* Zn solute atom at the Σ9 (114) symmetric tilt grain boundary about the [1-10] axis in body-centred cubic W, areal solute density 1/0.85 nm⁻²: r2SCAN (remark: only its sign was checked against measurements) ΔW_sep per solute atom (Rice-Wang), solute at the most stable site of either fracture surface, negative for embrittlement -1.60 eV, ΔW_sep per unit area with the solute on its preferred fracture surface, at the most stable site -0.30 J/m2
* Cu substituting for Ni at the coincidence interface of Si-terminated NiSi2(111) with Ti-terminated TiN(111), one solute atom per 0.88 nm², with TiN strained -2.8% and -2.8% to fit a 7:12 surface-cell match at 10.9° rotation: r2SCAN (remark: this method missed its lab check; an idealized interface, with no sites tried inside the TiN; the conductor would break within itself first) Rice-Wang strengthening energy per solute atom (positive = strengthening, negative = embrittling), solute remaining on the NiSi2 surface 0.24 eV, W_sep(segregated) − W_sep(clean) per unit area, solute on the NiSi2 fracture surface 0.04 J/m2
* Ge at the Mo(110)/TiN(111) coincidence interface with N-terminated TiN, one solute atom per 0.98 nm², with TiN strained 0.2% and -2.7% to fit a 14:13 surface-cell match at 0.8° rotation: PBEsol (remark: the same calculation in r2SCAN missed its lab check; an idealized interface, with no sites tried inside the TiN; the fracture surfaces are metastable) Rice-Wang strengthening energy per solute atom (positive = strengthening, negative = embrittling), solute remaining on the TiN surface -1.88 eV
* Mg in place of Ni at the Σ = 5 (310) symmetric tilt grain boundary (tilt axis [001]) in fluorite NiSi2, areal solute density 1/0.92 nm⁻²: RPBE (remark: not checked against measurements; may depend strongly on the coverage; the fracture surfaces are metastable; the cut leaves faces that lie above the crystal's plain ones) ΔW_sep per solute atom (Rice-Wang), solute at the most stable site of either fracture surface, negative for embrittlement -1.25 eV
* arsenic solute at the Σ5 (210)[001] coincidence-site-lattice symmetric tilt boundary in bcc molybdenum, areal solute density 1/0.89 nm⁻²: RPBE (remark: only its sign in r2SCAN was checked against measurements) Rice-Wang change in work of separation per solute atom, solute left in its as-cleaved position (negative if embrittling) -1.56 eV
* Mo at the Rh(111)‖3C-SiC(111) coincidence interface, SiC being Si-terminated, one solute atom per 0.75 nm², with SiC strained 0.7% and 0.7% to fit a 4:3 surface-cell match at 30° rotation: r2SCAN (remark: this method missed its lab check; an idealized interface, with no sites tried inside the SiC; the conductor would break within itself first; includes a transfer of charge that parted faces wouldn't have) Rice-Wang strengthening energy per solute atom (positive = strengthening, negative = embrittling), solute remaining on the SiC surface 2.36 eV, W_sep(segregated) − W_sep(clean) per unit area, solute on the SiC fracture surface 0.50 J/m2
* S substituting for Si at the coincidence interface of C54 TiSi2(001) with N-terminated TiN(111), solute coverage of one atom per 1.38 nm², surface unit cells matched 7:19, relative rotation 4.2°, -3.1% and -3.6% strain on TiN, a < b < c setting: r2SCAN (remark: this method missed its lab check; an idealized interface, with no sites tried inside the TiN; may depend strongly on the coverage; the host has moments that may be an artifact; the conductor would break within itself first; the fracture surfaces are metastable) Rice-Wang strengthening energy per solute atom (positive = strengthening, negative = embrittling), solute remaining on the TiSi2 surface -2.16 eV, W_sep(segregated) − W_sep(clean) per unit area, solute on the TiSi2 fracture surface -0.25 J/m2
* interfacial Cu replacing Co in the CSL-matched B20 CoSi(001)/TaN(0001) interface with Ta-terminated WC-type TaN, one solute atom per 1.54 nm², with TaN strained -0.5% and -1.5% to fit a 8:21 surface-cell match at 0° rotation: r2SCAN (remark: this method missed its lab check; an idealized interface, with no sites tried inside the TaN; r2SCAN probably overstates its magnetism; the host has moments that may be an artifact; the interface was relaxed in a higher electronic state; the conductor would break within itself first) Rice-Wang strengthening energy per solute atom (positive = strengthening, negative = embrittling), solute remaining on the CoSi surface -0.45 eV, W_sep(segregated) − W_sep(clean) per unit area, solute on the CoSi fracture surface -0.05 J/m2
* cobalt substituted for titanium at the (101) twin boundary in C54-structured TiSi2, area per solute 0.80 nm², axis convention a < b < c: PBEsol (remark: not checked against measurements) ΔW_sep per solute atom (Rice-Wang), solute at the most stable site of either fracture surface, negative for embrittlement -1.47 eV
* Zr substituting for Cu at the (112)[1-10] symmetric tilt grain boundary in θ-CuAl2, one solute atom per 0.83 nm²: RPBE (remark: not checked against measurements; may depend strongly on the coverage; the fracture surfaces are metastable) ΔW_sep per solute atom (Rice-Wang), solute at the most stable site of either fracture surface, negative for embrittlement -0.08 eV
* zinc segregated at the Cu(111)∥Ti(0001) coincidence interface, one solute per 0.66 nm² of interface, lattice-matched at 4:3 surface cells with a 30° twist, mismatch strain of -0.6% and -0.6% taken up by Ti: RPBE (remark: the same calculation in r2SCAN missed its lab check; an idealized interface, with no sites tried inside the Ti; the conductor would break within itself first) change in Griffith work of interfacial separation per solute atom (Rice-Wang, negative if embrittling), solute on the copper fracture surface -0.19 eV
* Mo incorporated on the Si sublattice where Si-terminated CoSi2(111) meets Ru(0001) in a coincidence lattice, one solute per 0.86 nm² of interface, lattice-matched at 7:13 surface cells with a 5.2° twist, mismatch strain of 2% and 2% taken up by Ru: PBEsol (remark: the same calculation in r2SCAN missed its lab check; an idealized interface, with no sites tried inside the Ru; the conductor would break within itself first) change in Griffith work of interfacial separation per solute atom (Rice-Wang, negative if embrittling), solute on the ruthenium fracture surface 2.48 eV